First-principles data

[HSE06 on r²SCAN geometries] non-crystalline In–Ga–Zn oxide with [In]:[Ga]:[Zn] = 10:1:1, O atom (bonded to 3 In and 1 Zn; 3.02 Å from the defect) at interstitial H (charge -1; as a hydroxyl; nearest metals In at 2.6 Å, In at 2.7 Å, In at 2.7 Å, In at 2.8 Å and In at 2.9 Å) (remark: such values missed their lab check; a learned potential made the glass; it may ionize in a larger cell; metals trap two of the electrons, and in HSE06 such forms are almost never as stable as charge +1): electric quadrupole coupling constant C_Q of the O-17 nucleus = -3.02 MHz
[LC-ωPBE-D3(BJ)/SMD//B3LYP-D4 with no outer waters] the aqueous equilibrium [Ni(NH3)5(H2O)]²⁺ + NH3 ⇌ [Ni(NH3)6]²⁺ + H2O (remark: the same calculation in ωB97M-V/SMD missed its lab check; the method's mean absolute error on like measurements is 8.8 log units): log K for binding at 25 °C = 2.5
[HSE06 (partly with r²SCAN force constants) + T-matrix and Boltzmann transport] cubic BP, Al at an interstitial site (Al_{i}), q = +3, no scattering by free electrons or holes (remark: the same calculation in r2SCAN missed its lab check on dopants that give free carriers; from a small supercell, whose images affect the defect strongly): lattice thermal conductivity (LTC) with 1 × 10^17 defects/cm^3 at T = 300 K = 535 W/mK, lattice thermal conductivity at 300 K for a defect concentration of 1 × 10¹⁸ cm⁻³ = 525 W/mK, lattice thermal conductivity at 300 K for a defect concentration of 1 × 10¹⁹ cm⁻³ = 455 W/mK, lattice thermal conductivity at 300 K for a defect concentration of 1 × 10²⁰ cm⁻³ = 260 W/mK, κph (T = 300 K, n_def = 1 × 10²¹ cm⁻³) = 105 W/mK
[transition-state theory on optB88-vdW//r²SCAN+rVV10] β-Si3N4(0001) with 6.0 OH and 6.0 NH per nm², reaction O-H* + Ru(dmpd)2 → O-Ru(dmpd)* + Hdmpd (Ru(dmpd)2 = bis(2,4-dimethylpentadienyl)ruthenium), 1.50 nm² cell, gas at 10 Pa (remark: not checked against measurements; the slab has a lower form): Arrhenius activation energy for desorption of the gaseous product at 250 °C = 1.22 eV, 250 °C desorption rate constant of the gaseous product, as log10(k/s⁻¹) = 8.6
[r²SCAN+rVV10] Sn3/Ru(0001), lowest-energy structure found, unreacted with the surface (remark: this method missed its lab check; the program warned about an electronic state): Eb = [n E_adatom/slab − E_cluster/slab − (n − 1) E_slab]/n = 0.14 eV, energy to remove one atom from the cluster as an isolated adatom = 0.26 eV, cluster binding energy per atom with respect to atoms in vacuum (> 0 if bound) = 4.84 eV
[DFT (r2SCAN)] RhSi (P213), free-standing 1.08 nm thick (111) film, 16 atomic layers, unlike faces with the top one Rh-terminated and cut 0.81 Å above the next Si layer (remark: not checked against measurements): E − E_bulk per atom at 0 K = 0.297 eV per atom, excess energy normalized by the nominal surface area at 0 K = 2.01 J/m2
[PBEsol ΔSCF on r²SCAN+rVV10 geometries] bare Ir(111), O atom (in CO; bonded to C; one of 2 alike) of reacted CoCp(CO)2 (split into C5H5Co (on Ir) and 2 × CO (on Ir)), coverage 0.98 per nm² (remark: not checked against measurements; other products may be lower): core-level O 1s binding-energy shift (relative to O bonded to C in gaseous CoCp(CO)2, after adding the adsorbate-free surface's work function) = -1.19 eV
[HSE06 on r²SCAN geometries] non-crystalline In–Ga–Zn oxide with [In]:[Ga]:[Zn] = 3:1:2, O atom (bonded to 2 Ga and 2 Zn at 1.87 to 2.14 Å), pristine, quenched model 5 (remark: such values missed their lab check; a learned potential made the glass): electric quadrupole coupling constant C_Q of the O-17 nucleus = 3.48 MHz
[CCSD(T)//ωB97X-D3(BJ)] polar dissociation of an isolated SOF3 molecule to SF3⁺ and O⁻ by electron impact (remark: not checked against measurements): thermochemical onset at 0 K = 10.81 eV
[PBE0-D3(BJ)//ωB97X-D3(BJ)] electron-induced fragmentation of gas-phase CaO into O⁺, a neutral calcium atom and 2 outgoing electrons (remark: not checked against measurements): thermochemical onset at 0 K = 17.90 eV
[RPBE//rev-vdW-DF2] elementary step *BOC(CF3)(CHC(CF3)(O)) → *hfac + *B over Rh(111), hfac: hexafluoroacetylacetonate: forward barrier Ea,fwd, referenced to the adsorbed reactant = 1.64 eV
[DFT (r2SCAN)] tetragonal (P42/nmc) ZrO2 with Si on 9.38% of the cation sites, stress-free, one quasi-random Zr29Si3O64 cell (remark: not checked against measurements; the tetragonal cell is distorted, and is tetragonal only on average; the cell is held, and may deform if free): tr(ε∞)/3 = 4.88
[scalar-relativistic r²SCAN] an isolated pair of neutral Cd and Xe atoms, lowest electronic state found, relative to the separate atoms (remark: not checked against measurements): interaction potential at an internuclear distance of 0.8 Å = 737.5 eV, interaction potential at an internuclear distance of 0.9 Å = 472.1 eV, interaction potential at an internuclear distance of 1 Å = 300.5 eV, interaction potential at an internuclear distance of 1.1 Å = 193.2 eV, interaction potential at an internuclear distance of 1.2 Å = 126.5 eV, interaction potential at an internuclear distance of 1.3 Å = 84.65 eV
[transition-state theory on HSE06-D3(BJ)//r²SCAN+rVV10] a-HfO2 slab with 6.7 surface OH per nm², reaction O-H* + Hf(MeCp)2Me2 → O-Hf(MeCp)Me2* + MeCpH (Hf(MeCp)2Me2 = dimethylbis(methylcyclopentadienyl)hafnium) at a full inhibitor layer of (dimethylamino)trimethylsilane (bound by SiMe3(NMe2) + H* → SiC3H9* + C2H7N; 2.5 per nm²), less one molecule per cell,, 10 Pa gas pressure, 1.19 nm² cell (remark: not checked against measurements; one patch of a glass that a learned potential made; with estimated vibrations): log10 of the net rate per site in s⁻¹ at 150 °C, ignoring competing reactions = -20.3, log10 of the net rate per site in s⁻¹ at 250 °C, ignoring competing reactions = -16.8, log10 of the net rate per site in s⁻¹ at 350 °C, ignoring competing reactions = -14.5
[HSE06+rVV10 on r²SCAN+rVV10 geometries] Li adatom on a free-standing 1T-SnS2 monolayer containing a single top-layer S vacancy, at its adsorption site for approach from above, sheet supercell of 47 atoms: HOMO energy relative to the vacuum level on the atom's side = -5.28 eV, ε_LUMO relative to E_vac on the atom's side = -4.65 eV
[DFT (r2SCAN)] amorphous form of InGaZnO4, In atom (bonded to 6 O; 3.63 Å from the defect) at interstitial H (charge +1; as a hydroxyl; nearest metals Zn at 2.3 Å, In at 2.5 Å, In at 2.6 Å, Ga at 2.8 Å and Zn at 3.0 Å) (remark: not checked against measurements; a learned potential made the glass; without the cell's charged background, about 0.2 eV higher per unit of positive charge; with the core hole its sign may differ): initial-state In 1s core-level shift (CLS) from the mean In binding energy in the defect-free film = 0.22 eV, initial-state contribution to the In 1s binding energy shift, referenced to the same atom with no defect present = 0.06 eV
[LAK + Landauer transport] C at the Σ3 (112)[1-10] coherent twin boundary in bcc Mo, interstitial occupancy, solute areal density of 8.22×10¹⁴ cm⁻² (remark: the same calculation in r2SCAN missed its lab check on pure metals' clean boundaries): ΔRA relative to the clean boundary = 0.484 fΩ m², resistance-area product = 1.15 fΩ m², mean electron reflectance = 57.0 %, Landauer conductance per unit cross-sectional area = 0.4952 ×10¹⁵ S/m²
[optB88-vdW//rev-vdW-DF2] reaction cyclo[CCCCHCHCH]* → CCHCHCHCC* on Si-terminated tetragonal WSi2(112) (remark: the same calculation in rev-vdW-DF2 missed its lab check; the barrier may be too low, as DFT didn't follow the whole path): forward barrier Ea,fwd, referenced to the adsorbed reactant = 2.94 eV
[harmonic transition-state theory on optB88-vdW//rev-vdW-DF2] the reaction CH3N(CH)CH3* + O* → CH3N(C)CH3* + OH* on W(110) (remark: the same calculation in rev-vdW-DF2 missed its lab check on barriers): log10 of the forward rate constant in site⁻¹ s⁻¹ at 200 °C and unit coverages = 1.1, log10 of the forward rate constant in site⁻¹ s⁻¹ at 300 °C and unit coverages = 3.2, log10 of the forward rate constant in site⁻¹ s⁻¹ at 400 °C and unit coverages = 4.7, 300 °C reverse rate constant per site at unit coverages, log10(k/s⁻¹) = 9.1
[PBEsol on r²SCAN+rVV10 geometries] P4mm PbTiO3(001) slab between two SrO-terminated SrRuO3(001) electrodes held at the same potential, 17 cation layers, TiO2-terminated, cubic perovskite SrRuO3 strained to match the film, abrupt interfaces, single domain (remark: not checked against measurements; sensitive to spin; carriers spilled into the film in r2SCAN+rVV10, so barriers and fields reflect a pinned band edge, not the interface): out-of-plane electric field in the film (negative when opposite to the polarization) = -4.0 MV/cm
[hybrid DFT (HSE06)] α-quartz SiO2 (P3_221), Sn-H pair (Sn_{Si}–H_{i}), charge 0, spin 1/2, about C1 symmetry, nucleus: O with 1 Si at 1.59 Å and 1 Sn at 1.94 Å, 1.94 Å from the atom with the most spin: Np↑ − Np↓ in the atom's PAW sphere = 0.088 electrons
[B2GP-PLYP-D3(BJ)//ωB97X-D3(BJ)] dissociative attachment process e + RuOBr4 → O⁻ + RuBr4 in the gas phase (remark: not checked against measurements): thermochemical onset at 0 K = 2.50 eV
[ωB97M-V//ωB97X-D3(BJ)] gas-phase dissociation ZnH(hmds)⁺ → ZnH + hmds⁺ (rearranged), hmds: bis(trimethylsilyl)amido (remark: not checked against measurements): 0 K dissociation energy = 1.54 eV
[PBE0-D3(BJ)//ωB97X-D3(BJ)] gas-phase reaction Al(CH3)3 + cyclo[OSiH2OSiH2] → Al(OSiH2OSiH2CH3)(CH3)2, second reactant: a molecular model of a siloxane ring of two Si; surface modeled: silica (remark: not checked against measurements; the new group bends back onto the metal, which a surface may not allow): enthalpy change of the reaction at 298 K = -200.9 kJ mol⁻¹